Computed values

Within one-shot HSE06 on r2SCAN+rVV10 orbitals and geometries, an unsupported r-HfO2(111) film (R3, 5 cation layers) (Miller indices based on a 5.1 × 5.1 × 5.1 Å unit cell, unpassivated, surfaces named according to the polarization before relaxation) (remark: not checked against measurements) is found to have an E(parent bulk) − E(monoclinic P21/c bulk) of 211.0 meV per cation.

Within r2SCAN on r2SCAN+rVV10 geometries, a free-standing (111) film of 5 cation layers cut from polar orthorhombic (Pca21) ZrO2 (polar axis c, with 2 × (OH⁻ added on the positive face and H⁺ added on the negative face) per 46 Å² cell) (remark: not checked against measurements) is found to have an E(parent bulk) − E(monoclinic P21/c bulk) of 50.0 meV per cation.

a free-standing Hf0.5Zr0.5O2 slab (parent phase: tetragonal P42/nmc, orientation: (001), cation layers: 6) (Miller indices referred to a 3.6 × 3.6 × 5.2 Å cell, alternating Hf and Zr planes, 1 H2O adsorbed per 26 Å² cell on each surface) was studied in r2SCAN on r2SCAN+rVV10 geometries (remark: not checked against measurements), where its E(parent bulk) − E(monoclinic P21/c bulk) equals 113.7 meV per cation.